First-principles data

Crystal  Case  Method  Remark  Molecular E$_{ads}$, negative for exothermic adsorption [eV]
bare TiN(100)  bis(cyclopentadienyl)dihydridomolybdenum adsorbed on a full inhibitor layer of butanethiol (bound by BuSH → C4H9S* + ½ H2; 5.6 per nm²), less one molecule per cell,, 1.78 nm² cell  optB88-vdW//r2SCAN+rVV10  not checked against measurements; the reference layer relaxed to a lower form  -0.67
bare Ru(0001) slab  tricarbonyl(trimethylenemethane)ruthenium adsorbed on a full inhibitor layer of thiophene (bound by thiophene → C4H4S*; 2.5 per nm²), 1.57 nm² supercell  optB88-vdW//r2SCAN+rVV10  not checked against measurements  -0.90
amorphous SiO$_2$ surface bearing 4.1 OH groups per nm²  MoO2Cl2 adsorbed on a full inhibitor layer of tris(dimethylamino)(methyl)silane (bound by SiMe(NMe2)3 + H* → SiC5H15N2* + C2H7N; 1.4 per nm²), 1.45 nm² supercell  r2SCAN+rVV10  not checked against measurements; one patch of a glass that a learned potential made; the slab has a lower form  -0.64
bare W(110) slab  tetrakis(ethylmethylamido)hafnium adsorbed on a full inhibitor layer of aniline (bound by aniline → C6H6N* + ½ H2; 2.0 per nm²), 1.48 nm² supercell  optB88-vdW//r2SCAN+rVV10  not checked against measurements  -1.29
bare Cu(111)  bis(cyclopentadienyl)ruthenium adsorbed on a full inhibitor layer of aniline (bound by aniline → C6H6N* + ½ H2; 5.4 per nm²), less one molecule per cell,, 1.48 nm² cell  optB88-vdW//r2SCAN+rVV10  not checked against measurements  -0.74
a-Si$_3$N$_4$ with 4.3 NH$_2$/nm² and 4.3 NH/nm²  HfCl4 adsorbed on a full inhibitor layer of butyltrihydroxysilane (bound by Si(nBu)(OH)3 + NH2* → SiC4H11O3* + NH3; 3.4 per nm²), less one molecule per cell,, 1.16 nm² supercell  HSE06-D3(BJ)//r2SCAN+rVV10  not checked against measurements; one patch of a glass that a learned potential made; the reference layer relaxed to a lower form; the slab has a lower form  -1.89
amorphous HfO$_2$ surface bearing 6.7 OH groups per nm²  HfCl4 adsorbed, 1.19 nm² supercell  rev-vdW-DF2//r2SCAN+rVV10  not checked against measurements; one patch of a glass that a learned potential made  -2.36
amorphous Al$_2$O$_3$ surface bearing 7.2 OH groups per nm²  tricarbonyl(trimethylenemethane)ruthenium adsorbed on a full inhibitor layer of acetylacetone (enol) (bound by Hacac + OH* → C5H7O2* + H2O; 3.6 per nm²), less one molecule per cell,, 1.11 nm² supercell  optB88-vdW//r2SCAN+rVV10  not checked against measurements; one patch of a glass that a learned potential made; the slab has a lower form  -0.61
bare Mo(110) slab  MoCl5 adsorbed on a full inhibitor layer of N,N-dimethylaniline (bound by PhNMe2 → C8H10N* + ½ H2; 2.0 per nm²), 1.54 nm² supercell  optB88-vdW//r2SCAN+rVV10  not checked against measurements  -2.56
OH-covered wurtzite CoO(0001) (5.7 bridging OH/nm²) as a model for the native oxide on Co  tetrakis(dimethylamido)molybdenum adsorbed, 1.40 nm² supercell  HSE06-D3(BJ)//r2SCAN+rVV10  not checked against measurements; an electron probably moves on adsorption; includes a rearrangement of the surface  -1.24